Simulation summary

Q: What does B2GP-PLYP-D3(BJ)//ωB97X-D3(BJ) give for the gas-phase dissociative electron attachment e⁻ + Ti(NMe2)3(OSiH3) → Ti(NMe2)2(OSiH3) + NMe2⁻ (remark: not checked against measurements)?
A: The thermochemical threshold energy at 0 K is 3.11 eV.

Q: What does PBEsol ΔSCF on r2SCAN+rVV10 geometries give for a Cl atom (in Cl4Mo; bonded to Mo, and to 2 Ti of the surface) of the adsorbed product of the step MoCl5 → MoCl4* + Cl* on clean Ti(0001) (adsorbate coverage of 0.84 per nm²) (remark: not checked against measurements; the product may have lower forms)?
A: The core-level Cl 2p3/2 binding-energy shift (relative to Cl bonded to H in gaseous HCl, after adding the adsorbate-free surface's work function) is -3.13 eV.

Task: estimate the LAK on r2SCAN geometries result for a Ga atom (bonded to 5 O; 3.90 Å from the defect) at an O vacancy holding one H (charge -1; as H on metal; the missing O was bonded to 3 Ga; nearest metals Ga at 1.6 Å, Ga at 1.9 Å, Ga at 2.1 Å, Ga at 3.2 Å and Ga at 3.4 Å) in amorphous form of Ga2O3 (remark: such values missed their lab check; a learned potential made the glass; metals trap two of the electrons).
Answer: quadrupole coupling C_Q of ⁷¹Ga 14.0 MHz

Q: What does HSE06-D3//r2SCAN+rVV10 give for HBr adsorbate on a bare α-Al2O3(1-102) slab (undissociated, 0.82 molecules/nm²) (remark: not checked against measurements; at best metastable, as a reacted form is lower in r2SCAN+rVV10)?
A: The adsorption energy (negative if bound) is -0.63 eV.